{"compound": "InSnI3", "space_group": "C2/m", "system": "(001) surface, 11.6 Å film", "method": "HISS+SOC", "ionization energy [eV]": 5.94}
{"compound": "Ga4GeSb2Se", "space_group": "I-42m", "system": "Bi substituting for Sb, on 1 of 10 sublattice sites", "method": "LDA", "remark": "doubtful: it includes the strain energy of another functional's geometry", "substitutional energy [eV]": 0.43}
{"compound": "Ti2GaN", "space_group": "P63/mmc", "system": "W substituting for Ti, 1 in 16", "method": "MACE-MPA-0 (machine-learned potential)", "substitutional energy [eV]": 2.15}
{"compound": "Rb3ClBr2", "space_group": "P-3m1", "method": "DD-PBE0", "theoretical band-gap energy [eV]": 7.59}